DFT results

the gas-phase dissociative ionization e⁻ + Cr(OH) → Cr⁺ + OH + 2 e⁻ by ωB97M-V//ωB97X-D3(BJ) (remark: not checked against measurements) → thermochemical threshold at 0 K 10.41 eV